Simulation summary

Q: What does r²SCAN give for La₇Pt₂In₂ (space group Imm2)?
A: The net spin moment is 0.00 μB per atom.